Computed values

cubic borane [No. 221] by PBEsol → density of states within about 0.4 eV of the Fermi level 0.083 states/eV per atom
B2 MoW [No. 221] by LAK → density of states within about 0.4 eV of the Fermi level 0.438 states/eV per atom, energy of mixing from Mo and W in the Im-3m structure -6.941 meV/atom
hexagonal tungsten carbide [No. 187] by r²SCAN → density of states within about 0.4 eV of the Fermi level 0.134 states/eV per atom, Drude plasma energy (mean over directions) 3.119 eV, Drude plasma energy (in the basal plane) 3.141 eV, Drude plasma energy (along c) 3.074 eV, resistivity times mean free path, ρλ (mean over directions) 28.36 10⁻¹⁶ Ω m², resistivity times mean free path, ρλ (in the basal plane) 26.86 10⁻¹⁶ Ω m²
bcc tantalum by PBEsol → density of states within about 0.4 eV of the Fermi level 1.272 states/eV per atom, Drude plasma energy (mean over directions) 9.107 eV, resistivity times mean free path, ρλ (mean over directions) 4.130 10⁻¹⁶ Ω m² [expt.: plasma energy = 6.2 eV]